DFT results

| crystal | case | functional | remark | energy of charge state q minus the mean energy of states q−1 and q+1 (q is never stable when positive) [eV] |
|---|---|---|---|---|
| low-density a-InGaZnO4 model with ρ = 5.53 g·cm⁻³ | O vacancy (charge +1; the missing O was bonded to 2 In and 1 Zn; nearest metals In at 2.1 Å, In at 2.1 Å, Zn at 2.7 Å, Zn at 3.6 Å and Zn at 3.7 Å) | HSE06 | not checked against measurements; a learned potential made the glass; it may ionize in a larger cell | 0.28 |